## Sb dissolved in Cu at 230°C under +0.9 GPa
Our DFT code (LDA) results
remark: positive pressure is hydrostatic tension
solute-vacancy binding energy Eb: 0.590 eV
solute relaxation volume: 11.0 Å³
solute diffusion activation energy: 1.62 eV
log10 of the impurity diffusion coefficient in cm² s⁻¹: -18.26

## Au dissolved in Cu at 600°C under −0.8 GPa
VASP (PBE) results
remark: positive pressure is hydrostatic tension
solute-vacancy binding energy Eb: 0.147 eV
exchange activation energy: 0.744 eV
solute relaxation volume: 7.40 Å³
log10 of the impurity diffusion coefficient in cm² s⁻¹: -12.76

## Si dissolved in Al at 155°C under +0.7 GPa
GGA-PBEsol results
remark: positive pressure is hydrostatic tension
solute-vacancy binding energy Eb: 0.0610 eV
solute relaxation volume: -2.75 Å³
attempt frequency: 2.34 THz

## dilute Pb in Al (265 °C)
Our DFT code (LDA) results
solute-vacancy binding energy Eb: 0.407 eV
attempt frequency: 1.48 THz
log10 of the impurity diffusion coefficient in cm² s⁻¹: -9.873